Simulation summary

Q: What does r2SCAN+rVV10 with HSE06 band edges give for Fm-3m K2PtCl6(111) on Fd-3m Ge(111)?
A: The VBO (K2PtCl6 relative to Ge) is -2.18 eV and the CBO (K2PtCl6 relative to Ge) is 0.0737 eV.

Q: What does r2SCAN+rVV10 with HSE06 band edges give for I41/amd ThCl4(001) on Fd-3m Si(100), fit 2?
A: The VBO (ThCl4 relative to Si) is -2.86 eV and the CBO (ThCl4 relative to Si) is 1.10 eV.

Q: What does r2SCAN+rVV10 with HSE06 band edges give for a P4/nmm CaHBr(001)/I-42d CuGaSe2(110) stack?
A: The VBO (CaHBr relative to CuGaSe2) is -1.86 eV and the CBO (CaHBr relative to CuGaSe2) is 1.93 eV.

Task: estimate the r2SCAN+rVV10 with HSE06 band edges result for a P42/mnm MgF2(110)/P-4m2 CdZnTe2(100) [zincblende (110)] stack.
Answer: VBO (MgF2 relative to CdZnTe2) -5.91 eV and CBO (MgF2 relative to CdZnTe2) 2.19 eV